First-principles data

With r2SCAN+rVV10, we obtain for the removal of one surface atom as SiBr3(g) on Br-covered Si(100) at 10.2 Br atoms/nm², starting from the clean p(2×2) buckled-dimer surface (lateral cell area of 1.18 nm²) (remark: not checked against measurements; a rebuilt layer, which a real surface needn't reach; an upper bound) an energy cost of removal at the easiest site found, with any ligands abstracted from the surface of 2.44 eV.